Simulation summary

formula & space group & case & theory & remark & result \\
\hline
C5H5Co(CO)2 on clean Al(111) & - & coverage 0.91 per nm², intact & rev-vdW-DF2 & the same calculation in r2SCAN+rVV10 missed its lab check; partly dissociated, with a bond stretched by over 18% & adsorption energy (negative if bound) -1.49 eV \\
a 6-layer stack of WSe2 in AbA BcB CaC AbA BcB AbA stacking & - & sites lettered from the bottom, anions in capitals & HSE06 on r²SCAN+rVV10 geometries & not checked against measurements & share of the valence band maximum on layer 6 from the bottom 9 %; conduction band minimum relative to the vacuum above (at 0.56 of the way from Γ to K) -3.658 eV; share of the conduction band minimum on layer 1 from the bottom 21 %; share of the conduction band minimum on layer 2 from the bottom 36 %; share of the conduction band minimum on layer 3 from the bottom 27 %; share of the conduction band minimum on layer 4 from the bottom 12 % \\
silicon-I & - & C_i-Bi_Si associate, net spin 0 μB at charge +1 and 1 μB at charge 0, in a metastable form at charge 0 & HISS & such values missed their lab check & relaxation energy (charge +1, from the geometry of charge 0) 0.17 eV; Huang Rhys factor (charge +1, from the geometry of charge 0) 7.2; effective phonon energy (charge +1, along the +1/0 configuration coordinate) 23 meV; relaxation energy (charge 0, from the geometry of charge +1) 0.11 eV; Huang Rhys factor (charge 0, from the geometry of charge +1) 4.9; effective phonon energy (charge 0, along the +1/0 configuration coordinate) 23 meV \\
amorphous indium gallium oxide with an atomic In:Ga ratio of 1:2 & - & Ga atom (bonded to 5 O at 1.90 to 2.18 Å) (the lower in coupling of 2 such), defect-free, quenched sample 4 & LAK on r²SCAN geometries & such values missed their lab check; a learned potential made the glass & quadrupole coupling C_Q of ⁷¹Ga -11.3 MHz \\
bare NiAl(110) & - & ordered monolayer of the phosphonic acid C11H25O4P (R-PO(OH)2 → RPO3H* + ½ H2, R = 11-hydroxyundecyl) & BEEF-vdW on rev-vdW-DF2 geometries & this kind of calculation missed its lab check & packing density with the lowest energy per molecule (out of 3.46 and 4.33) 4.33 molecules/nm² \\
Se_N-doped cubic BN (F-43m) at 6.25% N-site occupancy (5.3×10^21 cm^-3) & - & periodic array of neutral dopants, at the undoped r2SCAN lattice, no spin-orbit coupling & TASK on r²SCAN geometries & not checked against measurements; the Fermi level is uncertain & Fermi level above the conduction band edge 1.036 eV \\
NbC & Fm-3m & K migration by the vacancy mechanism, on Nb's site, paired with a vacancy of Nb & PBEsol on r²SCAN geometries & not checked against measurements; the ideal crystal is unstable in this method; may not be converged with the cell's size; the host rearranges differently round the pair and the lone vacancy & solute-vacancy binding energy (positive if they attract) 1.10 eV \\
aqueous reaction Si(NH2)F2-NHSiH3 + HF + H3PO4 (Si–N cleavage, silicon nitride cluster model) & - & 3 further explicit waters, etchant at 1 mol/L, its parts already together, an alternative to the lowest path found, associative path & ωB97M-V/SMD//B3LYP-D4 & this method missed its lab check; ωB97M-V's Si-N barriers are far below those from measured etch rates & Gibbs energy barrier at 25 °C (largest rise from the reactants or any minimum reached first) 86.5 kJ/mol \\
tetragonal ZrO2:Mg,Nb (P42/nmc, 6.25% Mg and 12.5% Nb relative to all cations) & - & stress-free, one quasi-random Zr26Nb4Mg2O64 cell & LDA & not checked against measurements & calculated band gap (counting any defect levels) 3.03 eV \\
HfZrO4 & Pc & Sc on Hf's site next to Sr on Hf's site, polar orthorhombic phase, Hf and Zr in alternate (001) planes, charge 0, spin 1/2, about C1 symmetry, nucleus: Zr with 7 O at 2.01 to 2.29 Å, 4.04 Å from the atom with the most spin & r²SCAN on HSE06 geometries & a lower, rearranged state exists; the isotropic part lacks core polarization; in a test radical the isotropic part was over 25% off the all-electron value & axial ⁹¹Zr hyperfine coupling b (A∥ = a + 2b) -5.63 MHz \\
O vacancy with added 2 F near the interface of SiO2 on relaxed Si0.25Ge0.75(001) & - & 0.0 Å into the amorphous SiO2 from interface 1 & HISS & one site in one model; not checked against measurements & binding energy (positive if bound) relative to 2 free F atoms (charge 0 before and after) 9.92 eV; binding energy (positive if bound) relative to 2 free F atoms (Fermi level at the VBM of Si0.25Ge0.75) 9.92 eV; binding energy (positive if bound) relative to 2 free F atoms (Fermi level at mid-gap of Si0.25Ge0.75) 9.92 eV; binding energy (positive if bound) relative to 2 free F atoms (Fermi level at the CBM of Si0.25Ge0.75) 9.92 eV \\
Ge-Ge bond breaking by HF in aqueous germanium etching (cluster model Ge(GeH3)(OH)2-GeH3) & - & 2 further explicit waters, etchant at 1 mol/L, direct path with no adduct & LC-ωPBE-D3(BJ)/SMD//B3LYP-D4 & this method missed its lab check; the change with temperature is unreliable; ωB97M-V's barriers for Ge and SiGe are far above those from measured etch rates & log10 of the Eyring rate per bond in s⁻¹ (80 °C, 1 mol/L of etchant) -11.8 \\